Computed values

Sc2Se3 [Fddd, #70]
functional: diffusion Monte Carlo on cohesion (with LDA's fixed nodes, against r2SCAN)
DMC correction to the cohesive energy: -0.11 eV atom⁻¹

AlSi5B23 [P1, #1]
functional: diffusion Monte Carlo on cohesion (with LDA's fixed nodes, against r2SCAN+rVV10)
DMC correction to the cohesive energy: -0.25 eV atom⁻¹

B3O3N [Cm, #8]
functional: diffusion Monte Carlo on cohesion (with LDA's fixed nodes, against r2SCAN)
DMC correction to the cohesive energy: -0.02 eV atom⁻¹

Be4P2S [P42/nmc, #137]
functional: diffusion Monte Carlo on cohesion (with LDA's fixed nodes, against r2SCAN+rVV10)
DMC correction to the cohesive energy: -0.36 eV atom⁻¹